{"formula": "W₃V₂CN₄", "sg": "P3m1", "xc": "PET-OMat-S (machine-learned potential)", "elastic constant C44 [GPa]": 170.2, "Poisson's ratio (Hill average)": 0.249, "longitudinal speed of sound in a polycrystal [km/s]": 7.155, "transverse speed of sound in a polycrystal [km/s]": 4.134, "elastic Debye temperature [K]": 639.0}
{"formula": "Al₂MgGeN₄", "sg": "I4̄2m", "xc": "DFT (PBEsol)", "volume [Å³/atom]": 11.1}
{"formula": "Sn₂Cu₅Ni", "sg": "Amm2", "case": "fixed AgCu₅Sn₂ cell", "xc": "DFT (PBEsol)", "electron-phonon coupling constant λ": 0.472, "electrons' mean free path at 300 K [nm]": 6.558}
{"formula": "CaMnSe₂", "sg": "R3̄m", "xc": "HSE06 hybrid DFT", "remark": "not the ground state", "formation energy [eV/atom]": -1.59}
{"formula": "BaBe2N2", "sg": "I4/mcm", "xc": "r2SCAN meta-GGA", "volume [Å³/atom]": 13.4}
{"formula": "AlRu₂Mo", "sg": "P4/mmm", "xc": "PET-OMAD-S (machine-learned potential)", "remark": "without LO-TO splitting", "highest zone-center phonon frequency [cm-1]": 362}
{"formula": "ordered Hg₀.₆Cd₀.₄Se", "sg": "R3m", "xc": "HSE06 hybrid DFT", "calculated band gap [eV]": 0.31}
{"formula": "PdRuSc₂", "sg": "P4/mmm", "xc": "DFT (PBEsol)", "volume [Å³/atom]": 16.6}
{"formula": "HgCd₂STe₂", "sg": "Imm2", "xc": "DFT (PBEsol)", "lowest optical phonon at the zone centre (negative if imaginary) [cm⁻¹]": 21.21, "mean lattice thermal conductivity at 300 K [W/(m K)]": 1.200, "mean lattice thermal conductivity at 300 K with a single isotope of each element [W/(m K)]": 1.206}
{"formula": "Mo₅Si", "sg": "Cmmm", "xc": "WC", "density of states within about 0.4 eV of the Fermi level [states/eV per atom]": 0.798}
{"formula": "w-BN", "sg": "P63mc", "case": "-0.5% biaxial strain in the (11-20) plane", "lab value": "unstrained BN (cubic, F-43m): thermal conductivity 740 W/(m K) (296 K); unstrained BN (hexagonal (α-BN), P63/mmc): thermal conductivity 2.9 W/(m K) (along c); unstrained BN (hexagonal, P63/mmc): thermal conductivity 400 W/(m K) (in the basal plane)", "xc": "DFT (PBEsol)", "lowest optical phonon at the zone centre (negative if imaginary) [cm⁻¹]": 468.3, "mean lattice thermal conductivity at 300 K [W/(m K)]": 746.0, "lattice thermal conductivity across the c axis at 300 K [W/(m K)]": 763.8, "lattice thermal conductivity along the c axis at 300 K [W/(m K)]": 710.4, "mean lattice thermal conductivity at 300 K with a single isotope of each element [W/(m K)]": 1381}
{"formula": "AuNa₃O", "sg": "Pm3̄m", "case": "under biaxial strain of +1% in the (001) plane", "xc": "r2SCAN meta-GGA", "calculated band gap [eV]": 1.35}
{"formula": "ordered BiOBr₀.₅I₀.₅", "sg": "P4mm", "xc": "rev-vdW-DF2", "mean electron effective mass [m_e]": 0.38}
{"formula": "HfZnN₂", "sg": "P3m1", "xc": "DFT (PBEsol)", "volume [Å³/atom]": 11.8}
{"formula": "zinc-blende BP", "sg": "F-43m", "case": "+1% uniaxial strain along [110]", "lab value": "unstrained BP (cubic, F-43m): static permittivity 11 (298 K)", "xc": "r2SCAN+D3(BJ)-ATM", "static dielectric constant": 8.8}
{"formula": "Cd2HgSeTe2", "sg": "Imm2", "xc": "r2SCAN-L", "volume [Å³/atom]": 33.7}
{"formula": "B4N3P", "sg": "Cm", "case": "-1.5% biaxial strain in the (001) plane, other dimensions held", "xc": "r2SCAN meta-GGA", "mean distance to the nearest neighbour [Å]": 1.605, "shortest distance from N to its first shell of neighbours [Å]": 1.550, "longest distance from N to its first shell of neighbours [Å]": 1.696}
{"formula": "Ti3Co2Ir3", "sg": "P-62m", "xc": "HSE06 hybrid DFT", "density of states within about 0.2 eV of the Fermi level [states/eV per atom]": 0.548}
{"formula": "Pb₃Si₅", "sg": "I4̄2m", "xc": "HSE12", "remark": "without LO-TO splitting", "highest zone-center phonon frequency [cm-1]": 458}
{"formula": "MnVCaP₂", "sg": "I4̄m2", "xc": "DFT (PBEsol)", "lowest optical phonon at the zone centre (negative if imaginary) [cm⁻¹]": 160.3}
{"formula": "InBNP", "sg": "P3m1", "case": "P = 7.5 GPa", "xc": "r2SCAN meta-GGA", "volume [Å³/atom]": 13.2}
{"formula": "Se₂I", "sg": "C2/m", "xc": "r2SCAN+D3(BJ)", "formation energy [eV/atom]": -0.07}
{"formula": "In₂AuPd", "sg": "P3̄m1", "xc": "HSE06 hybrid DFT", "formation energy [eV/atom]": -0.43}
{"formula": "La₂Mg", "sg": "I4/mmm", "xc": "r2SCAN meta-GGA", "density of states within about 0.2 eV of the Fermi level [states/eV per atom]": 1.131, "mean Fermi velocity [10⁵ m/s]": 3.429, "Drude plasma energy (mean over directions) [eV]": 4.068, "Drude plasma energy (in the basal plane) [eV]": 4.444, "Drude plasma energy (along c) [eV]": 3.186, "resistivity times mean free path, ρλ (mean over directions) [10⁻¹⁶ Ω m²]": 12.52}